{"compound": "In2V2O7", "space_group": "Fd-3m, No. 227", "method": "DFT-r2SCAN", "elastic shear modulus [GPa]": 60, "modulus of elasticity [GPa]": 165}
{"compound": "KNdTe2", "space_group": "R-3m, No. 166", "method": "r2SCAN+rVV10", "enthalpy of formation [eV/atom]": -1.68}
{"compound": "Mg2Mn3O8", "space_group": "R-3m", "method": "r2SCAN+U", "volumetric mass density [g cm⁻³]": 4.12}
{"compound": "Cs2AuH2(111) surface", "space_group": "I4/mmm, No. 139", "method": "r2SCAN+rVV10", "work function φ [eV]": 1.89}
{"compound": "CsYAl2Sb2Te2", "space_group": "P-3m1, No. 164", "method": "r2SCAN+rVV10", "volume [Å³ per atom]": 34.2}
{"compound": "BaSnO2", "space_group": "P21/c, No. 14", "method": "DFT-r2SCAN", "elastic shear modulus [GPa]": 25, "modulus of elasticity [GPa]": 66}
{"compound": "Cs2Ni3BC13Te4", "space_group": "P-6, No. 174", "method": "DFT-r2SCAN", "enthalpy of formation [eV/atom]": -0.20}
{"compound": "In2SeS", "space_group": "Pmn21", "system": "(011) surface", "method": "r2SCAN+rVV10", "remark": "perhaps lowered by a distortion", "γ_surf [J/m²]": 0.60}
{"compound": "MgRu3Os3Al2Si7", "space_group": "P-1, No. 2", "method": "r2SCAN+rVV10", "net magnetization [Bohr magnetons per atom]": 0.00}
{"compound": "YTh2N2", "space_group": "P-3m1", "method": "DFT-r2SCAN", "enthalpy of formation [eV/atom]": -1.32}
{"compound": "CaCo7F16", "space_group": "I422, No. 97", "method": "r2SCAN+U", "net magnetization [Bohr magnetons per atom]": 0.12}
{"compound": "Hf2GaAl", "space_group": "Amm2", "method": "DFT-r2SCAN", "volumetric mass density [g cm⁻³]": 10.19, "E_compound − E_competing phases [meV/atom]": 34, "cohesive energy [eV/atom]": 5.29, "D(E_F) [per eV per atom]": 0.51}